Simulation summary

Calculations on holes in strontium phosphide Sr₅P₄ (Cmce) with HSE06 + spin-orbit coupling yield a thermoelectric power at 900 K and a carrier density of 1e+18 cm⁻³ of 641 uV/K, a thermoelectric power at 900 K and a carrier density of 1e+19 cm⁻³ of 445 uV/K, a thermoelectric power at 900 K and a carrier density of 1e+20 cm⁻³ of 248 uV/K and a thermoelectric power at 900 K and a carrier density of 1e+21 cm⁻³ of 74 uV/K.

Calculations on electrons in lithium lanthanum copper oxide LiLa₄CuO₈ (Cmmm) with r²SCAN + spin-orbit coupling (remark: The undoped crystal's own electrons and holes change the coefficient by 10 μV/K or more up to 10¹⁸ per cm³ at 900 K, and the second set's often at heavier doping and lower temperature too. Those values hang on the gap, and on giving electrons and holes the same relaxation time. r2SCAN usually makes a gap too narrow. HSE06 gives these bands a gap of 2.64 eV) yield a thermoelectric power at 900 K and a carrier density of 1e+18 cm⁻³ of -419 uV/K, a thermoelectric power at 900 K and a carrier density of 1e+19 cm⁻³ of -554 uV/K, a thermoelectric power at 900 K and a carrier density of 1e+20 cm⁻³ of -364 uV/K and a thermoelectric power at 900 K and a carrier density of 1e+21 cm⁻³ of -165 uV/K.

With r²SCAN + spin-orbit coupling, we obtain for electrons in UH₁₂C₈O₆ (P-1) (remark: The electrons are so heavy that they may hop rather than move in bands, which the calculation assumes) a thermoelectric power at 900 K and a carrier density of 1e+18 cm⁻³ of -798 uV/K, a thermoelectric power at 900 K and a carrier density of 1e+19 cm⁻³ of -599 uV/K, a thermoelectric power at 900 K and a carrier density of 1e+20 cm⁻³ of -400 uV/K and a thermoelectric power at 900 K and a carrier density of 1e+21 cm⁻³ of -196 uV/K.

With r²SCAN + spin-orbit coupling, we obtain for electrons in indium iridium selenide InIrSe₃ (R-3) (remark: The undoped crystal's own electrons and holes change the coefficient by 10 μV/K or more up to 10¹⁹ per cm³ at 600 K and up to 10¹⁹ at 900 K, and the second set's often at heavier doping and lower temperature too. Those values hang on the gap, and on giving electrons and holes the same relaxation time. r2SCAN usually makes a gap too narrow. HSE06 gives these bands a gap of 0.73 eV) a thermoelectric power at 900 K and a carrier density of 1e+18 cm⁻³ of -123 uV/K, a thermoelectric power at 900 K and a carrier density of 1e+19 cm⁻³ of -143 uV/K, a thermoelectric power at 900 K and a carrier density of 1e+20 cm⁻³ of -153 uV/K and a thermoelectric power at 900 K and a carrier density of 1e+21 cm⁻³ of -110 uV/K.

With HSE06 + spin-orbit coupling, we obtain for holes in strontium tin selenide Sr₄SnSe₅ (I4) a thermoelectric power at 900 K and a carrier density of 1e+18 cm⁻³ of 673 uV/K, a thermoelectric power at 900 K and a carrier density of 1e+19 cm⁻³ of 474 uV/K, a thermoelectric power at 900 K and a carrier density of 1e+20 cm⁻³ of 274 uV/K and a thermoelectric power at 900 K and a carrier density of 1e+21 cm⁻³ of 59 uV/K.

Calculations on electrons in silver magnesium tin telluride Ag₂MgSnTe₄ (I-42m) with r²SCAN + spin-orbit coupling (remark: The undoped crystal's own electrons and holes change the coefficient by 10 μV/K or more up to 10¹⁸ per cm³ at 600 K and up to 10¹⁹ at 900 K, and the second set's often at heavier doping and lower temperature too. Those values hang on the gap, and on giving electrons and holes the same relaxation time. r2SCAN usually makes a gap too narrow. HSE06 gives these bands a gap of 0.64 eV) yield a thermoelectric power at 900 K and a carrier density of 1e+18 cm⁻³ of -88 uV/K, a thermoelectric power at 900 K and a carrier density of 1e+19 cm⁻³ of -200 uV/K, a thermoelectric power at 900 K and a carrier density of 1e+20 cm⁻³ of -188 uV/K and a thermoelectric power at 900 K and a carrier density of 1e+21 cm⁻³ of -81 uV/K.

With HSE06 + spin-orbit coupling, we obtain for electrons in C₄H₆ClLiO₆ (P-1) (remark: The electrons are so heavy that they may hop rather than move in bands, which the calculation assumes) a thermoelectric power at 900 K and a carrier density of 1e+18 cm⁻³ of -788 uV/K, a thermoelectric power at 900 K and a carrier density of 1e+19 cm⁻³ of -589 uV/K, a thermoelectric power at 900 K and a carrier density of 1e+20 cm⁻³ of -390 uV/K and a thermoelectric power at 900 K and a carrier density of 1e+21 cm⁻³ of -188 uV/K.

Calculations on holes in cubic Na3PSe4 (I-43m) with HSE06 + spin-orbit coupling yield a thermoelectric power at 900 K and a carrier density of 1e+18 cm⁻³ of 695 uV/K, a thermoelectric power at 900 K and a carrier density of 1e+19 cm⁻³ of 497 uV/K, a thermoelectric power at 900 K and a carrier density of 1e+20 cm⁻³ of 303 uV/K and a thermoelectric power at 900 K and a carrier density of 1e+21 cm⁻³ of 138 uV/K.

Calculations on electrons in RuBr3 (Pmmn) with HSE06 + spin-orbit coupling yield a thermoelectric power at 900 K and a carrier density of 1e+18 cm⁻³ of -536 uV/K, a thermoelectric power at 900 K and a carrier density of 1e+19 cm⁻³ of -527 uV/K, a thermoelectric power at 900 K and a carrier density of 1e+20 cm⁻³ of -334 uV/K and a thermoelectric power at 900 K and a carrier density of 1e+21 cm⁻³ of -136 uV/K.

With HSE06, we obtain for electrons in Ba3Tb2O5Cl2 (I4/mmm) a thermoelectric power at 900 K and a carrier density of 1e+18 cm⁻³ of -593 uV/K, a thermoelectric power at 900 K and a carrier density of 1e+19 cm⁻³ of -396 uV/K, a thermoelectric power at 900 K and a carrier density of 1e+20 cm⁻³ of -207 uV/K and a thermoelectric power at 900 K and a carrier density of 1e+21 cm⁻³ of -72 uV/K.

With HSE06 + spin-orbit coupling, we obtain for electrons in B₂Ba₂O₆Sr (C2/m) a thermoelectric power at 900 K and a carrier density of 1e+18 cm⁻³ of -584 uV/K, a thermoelectric power at 900 K and a carrier density of 1e+19 cm⁻³ of -387 uV/K, a thermoelectric power at 900 K and a carrier density of 1e+20 cm⁻³ of -199 uV/K and a thermoelectric power at 900 K and a carrier density of 1e+21 cm⁻³ of -64 uV/K.

With r²SCAN + spin-orbit coupling, we obtain for electrons in silver cadmium indium selenide AgCdInSe₃ (Cm) (remark: The undoped crystal's own electrons and holes change the coefficient by 10 μV/K or more up to 10¹⁸ per cm³ at 600 K and up to 10¹⁹ at 900 K, and the second set's often at heavier doping and lower temperature too. Those values hang on the gap, and on giving electrons and holes the same relaxation time. r2SCAN usually makes a gap too narrow. HSE06 gives these bands a gap of 0.71 eV) a thermoelectric power at 900 K and a carrier density of 1e+18 cm⁻³ of -91 uV/K and a thermoelectric power at 900 K and a carrier density of 1e+19 cm⁻³ of -118 uV/K.